Formula, Space group, Case, Method, Remark, Result
MgO, Fm-3m, "C on O's site, in its lowest form at each charge", HSE06, the supercell may bias an open shell's anisotropy; not checked against measurements, "defect level E(0/-1) − Ev, hydrostatic strain with ΔV/V₀ = -1.5% 3.774 eV; defect level E(0/-1) − Ev, hydrostatic strain with ΔV/V₀ = +1.5% 3.682 eV; charge transition level ε(0/-1) relative to the VBM at -2% biaxial strain in the (001) plane, most favorable defect orientation 3.746 eV; charge transition level ε(0/-1) relative to the VBM at +2% biaxial strain in the (001) plane, most favorable defect orientation 3.607 eV; Fermi level above EV at which the stable charge state changes between 0 and -1, for the lowest-energy defect orientation at -1% strain under uniaxial stress along [110] 3.716 eV; Fermi level above EV at which the stable charge state changes between 0 and -1, for the lowest-energy defect orientation at +1% strain under uniaxial stress along [110] 3.666 eV"
α-cristobalite SiO2(101) with 4.9 single silanols per nm², -, "reaction O-GaMe2* + O → O-GaMe(CH2)* + OH (hydrogen abstraction by a radical; following O-H* + GaMe3 → O-GaMe2* + CH4; the grafted Ga is bonded to one O and one OH of the surface), 1.63 nm² cell", r²SCAN+rVV10, not checked against measurements, "reaction barrier with respect to the adsorbed initial state 0.12 eV; transition-state energy relative to the separated reactants -0.29 eV; E(TS) − E(adsorbed products) 0.24 eV; overall barrier height including desorption, max(Ej − Ei) over all states i and later states j 0.33 eV"
LaRh2P2, No. 129, r2SCAN structure, HSE06 + Boltzmann transport with a constant relaxation time, the same calculation in r2SCAN missed its lab check on Hall coefficients for a constant mean free path; so anisotropic that a polycrystal's value can lie far from the mean, "295 K ordinary Hall coeff. (low field, B along a, − for electrons, + for holes) 4.44 ×10⁻¹⁰ m³/C; low-field ordinary RH (295 K, H ∥ c) 3.22 ×10⁻¹⁰ m³/C; direction-averaged initial slope dρ_H/dB of the ordinary Hall resistivity at 295 K (negative if electron-like) 4.03 ×10⁻¹⁰ m³/C"
the gas-phase reaction Zr(NMe2)3(Me-amd) → Zr(NMe2)2(Me-amd) + NMe2, -, "Me-amd: N,N'-dimethylacetamidinato", a collision-limit estimate on ωB97M(2)//PBE0-D3(BJ), not checked against measurements, "log10(k∞,max/s⁻¹) at 200 °C -19.4; log10(k∞,max/s⁻¹) at 300 °C -12.5; log10(k∞,max/s⁻¹) at 400 °C -7.7"
H-terminated Si(100)-(2×1) (one H per dimer atom), -, "band of the antisymmetric C-H stretch of CH3 bonded to N (the higher in wavenumber of 2 such; one mode per cell) at the reacting site after the step Si-H* + Hf(NEtMe)4 → Si-Hf(NEtMe)3* + HNEtMe, 1.2 nm² cell", rev-vdW-DF2, the product may have lower forms, harmonic frequency 2994 cm⁻¹
regular Si-O bond near the interface of orthorhombic Hf0.5Zr0.5O2(100) on amorphous SiO2, -, "0.6 Å into the amorphous SiO2 from interface 1, total charge 0, reaction: among the atoms of Si-O + HF, a step that breaks Hf-O, Hf-O, Si-O, Si-F and O-H and forms Hf-O, Hf-O, Si-F, Si-O and O-H", RPBE, "one path at one site in one model; a more direct path may be much lower; may include a change elsewhere in the stack; more than one step, with one saddle converged; not checked against measurements", forward barrier height 1.86 eV; reverse activation energy 0.17 eV
gaseous MnH(CO)⁺, -, "sextet, cation of: carbonylhydridomanganese", ωB97X-D3(BJ), -, Mn–H distance 1.614 Å; Mn–C distance 2.338 Å; θ(C–Mn–H) 179 degrees
gas-phase dissociation InMe2(OSiH3) → InMe(OSiH3) + CH3, -, -, r²SCAN-D4//ωB97X-D3(BJ), not checked against measurements, "bond strength (BDE, 0 K) 2.35 eV"